First-principles data

Within r2SCAN+D4, As3Se4 in C2/m, No. 12 is found to have an atomic volume of 23.3 Å^3/atom.

Sr6Mg19Al4 in F-43m, No. 216 was studied in r2SCAN, where its K0 equals 34 GPa.

Li3AlSb2(112) in I-42d, No. 122 was studied in r2SCAN (remark: may be polar), where its surface energy per unit area equals 0.46 J m⁻².

Within r2SCAN, SrCaGaTaO6 in Pc is found to have a net magnetization of 0.00 Bohr magnetons per atom.